Formula & Space group & Functional & Result \\
\hline
InSbTe2 & P21/m & r2SCAN+rVV10 & real permittivity ε′ at 633 nm -4.2; imaginary permittivity ε″ at 633 nm 17 \\
tetragonal As3 Ca2 Ga1 Pt7 & I$\bar{4}$m2, tetragonal & r²SCAN & ratio of absorption cross-section to particle volume for a small sphere suspended in water at wavelengths of 400 to 700 nm 17 μm²/μm³; ratio of absorption cross-section to particle volume for a small sphere suspended in water at wavelengths of 700 to 1350 nm 4.2 μm²/μm³ \\
K3TaF8 & P63mc & r²SCAN & elastic tensor component C$_{11}$ 55.6 GPa; elastic tensor component C$_{12}$ 29.5 GPa; elastic tensor component C$_{13}$ 19.9 GPa; elastic tensor component C$_{33}$ 49.0 GPa; elastic tensor component C$_{44}$ 14.4 GPa \\
cubic Ba1 K4 O12 U3 & Im$\bar{3}$m, cubic & HSE & theoretical smallest valence-to-conduction band separation at the same k-point 3.91 eV; theoretical energy gap including spin-orbit interaction 3.17 eV; theoretical minimum direct band gap with spin-orbit coupling 3.17 eV \\
La6GeP4 & Cmcm & r2SCAN+rVV10 & theoretical energy band gap 0.00 eV \\
rhombohedral As3 La8 S1 Se4 & R$\bar{3}$m, rhombohedral & r2SCAN+rVV10 & interband contribution to ε$_2$ at 3 eV 4.5; interband contribution to ε$_2$ at 5 eV 6.6 \\
beta-tridymite silica & P6$_3$/mmc, hexagonal & r2SCAN + SOC & valence-band spin splitting 0.00 meV; k-linear spin-splitting coefficient of the valence band 0.00 eV Å; SOC-induced conduction-band spin splitting 0.00 meV; conduction-band spin-splitting coefficient α 0.00 eV Å \\
Tb3NiSi2 & Pnma & r²SCAN & E$_f$ -0.81 eV per atom \\